* dissociation of adsorbed C₂H₆ into adsorbed C₂H₅ and H on Mo/Si-terminated tetragonal MoSi₂(110): r2SCAN+rVV10//rev-vdW-DF2 (remark: not checked against measurements) ΔE of reaction with adsorbates at infinite separation 0.53 eV
* Ge(110), with one H on each top Ge atom, etch step (*Ge)(*GeH)GeI2 + HI(g) → (*Ge)GeI3 + *GeH2 (HI breaking the Ge-Ge chain bond; once the site has reacted with 1 HI), 1.36 nm² cell: rev-vdW-DF2//r2SCAN+rVV10 (remark: not checked against measurements; other bonds change too) ΔE (separated reactants → product) -1.50 eV